Calculated properties

- L11 PtCu in R-3m, No. 166, (11-20)-plane biaxial strain: +3%: PET-OMAD-S (machine-learned potential) volume 13.9 Å³/atom
- SrRhIrGe<sub>2</sub> in I-4m2, No. 119: PET-OMat-S (machine-learned potential) lowest optical phonon at the zone centre (negative if imaginary) 112.0 cm⁻¹
- ordered Zr<sub>0.5</sub>Ti<sub>2.5</sub>Te<sub>2</sub> in Cmmm, No. 65: BEEF-vdW volume 23.3 Å³/atom
- La<sub>3</sub>H<sub>2</sub>FCl<sub>6</sub> in Cm, No. 8: SevenNet-l3i5+D3(BJ) (machine-learned potential) shear modulus (Hill average) 15.04 GPa, Young's modulus (Hill average) 39.09 GPa, highest zone-centre vibration of the computed cell 1326 cm⁻¹, energy of mixing from LaHCl2 and LaFCl2 in the R3m structure -0.856 meV/atom, Poisson's ratio (Hill average) 0.299
- Nb<sub>4</sub>ZnC<sub>2</sub>S in P-6m2, No. 187: HSE06 hybrid DFT formation energy -0.74 eV/atom
- Ca<sub>2</sub>AuCuP<sub>2</sub> in P-6m2, No. 187, (10-10)-plane biaxial strain: +1%: SevenNet-0 (machine-learned potential) lowest optical phonon at the zone centre (negative if imaginary) 30.96 cm⁻¹
- Ga3BAsSb2P in Pm: DFT (PBEsol) transverse speed of sound in a polycrystal 2.802 km/s, elastic Debye temperature 331.0 K
- WNi<sub>2</sub> in P6/mmm, No. 191: DFT (PBEsol) density of states within about 0.2 eV of the Fermi level 0.764 states/eV per atom, mean Fermi velocity 4.343 10⁵ m/s, shear modulus (Hill average) 111.7 GPa, Young's modulus (Hill average) 295.8 GPa, elastic constant C11 466.4 GPa, elastic constant C12 223.7 GPa